## activated complex in the gas-phase reaction between Si(OCH3)3(CH2CH2CH3) and HOSiH2OSiH2OH yielding Si(OCH3)2(CH2CH2CH3)(OSiH2OSiH2OH) and CH3OH, singlet path; second reactant: a molecular model of a pair of neighbouring silanols; surface modeled: silica
ωB97X-D3(BJ) results
abs(ν_imag): 724 cm⁻¹
net Hirshfeld charge on the first reactant moiety: 0.17 e

## hydroxylated α-quartz SiO2(0001) (9.7 geminal silanols/nm²), etch step (*O)SiF3 + MeOH(g) → *OH + SiF3(OCH3)(g) (MeOH breaking the last Si-O back bond; once the site has reacted with 1 HF), 1.44 nm² cell
transition-state theory on HSE06-D3(BJ)//r2SCAN+rVV10 with a ωB97M-V cluster correction results
remark: r2SCAN+rVV10 missed its lab check on barriers
base-10 logarithm of the reaction rate in s⁻¹ per unoccupied site, starting from the gaseous reactant at 1 Torr and 25 °C: -10.3
base-10 logarithm of the reaction rate in s⁻¹ per unoccupied site, starting from the gaseous reactant at 1 Torr and 250 °C: -5.7
base-10 logarithm of the reaction rate in s⁻¹ per unoccupied site, starting from the gaseous reactant at 1 Torr and 600 °C: -3.0
log base 10 of the per-second reaction rate constant of the adsorbed species at 25 °C: -7.2
log base 10 of the per-second reaction rate constant of the adsorbed species at 250 °C: 1.8
log base 10 of the per-second reaction rate constant of the adsorbed species at 600 °C: 6.6